Computed values

Si(OH)3–CH3 + HF·H3O⁺ (aqueous Si–C cleavage, low-k OSG cluster model), 3 further explicit waters, etchant at 1 mol/L, its parts already together, an alternative to the lowest path found, dissociative path
functional: DLPNO-CCSD(T)/CBS//B3LYP-D4 plus ωB97M-V/SMD solvation
remark: this method missed its lab check
Δ‡G at 25 °C (greatest increase from the reactants or any preceding local minimum): 172.3 kJ mol⁻¹

Si-N bond breaking by acid hydrolysis (H3O⁺ in water, Si3N4 cluster model Si(NHSiH3)2(NH2)-NH2), 3 further explicit waters, etchant at 1 mol/L, an alternative to the lowest path found, associative path
functional: ωB97M-V/C-PCM//B3LYP-D4
remark: this method missed its lab check; ωB97M-V's Si-N barriers are far below those from measured etch rates
Δ‡G at 25 °C (greatest increase from the reactants or any preceding local minimum): 20.9 kJ mol⁻¹

the aqueous cleavage of the Ga-As bond of Ga(OH)2(H2O)-AsH2 (a cluster model of GaAs) by water, 1 further explicit water, in pure water, hydrolysis
functional: ωB97M-V/C-PCM//B3LYP-D4
remark: this method missed its lab check; the metal has fewer neighbors than in many solids, so may react far more easily than its film; the metal may hold too few waters; ωB97M-V's barriers on metals are below measured ones
Δ‡G at 25 °C (greatest increase from the reactants or any preceding local minimum): 91.2 kJ mol⁻¹
base-10 logarithm of the per-bond Eyring rate (s⁻¹) in neat water at 25 °C: -3.2

breaking of the Si–O bond by aqueous HF in a Si(NH2)3-OSiH3 cluster representing silicon oxynitride, 3 further explicit waters, etchant at 1 mol/L, an alternative to the lowest path found, associative path
functional: r2SCAN-D4/SMD//B3LYP-D4
remark: this method missed its lab check
Δ‡G at 25 °C (greatest increase from the reactants or any preceding local minimum): 80.1 kJ mol⁻¹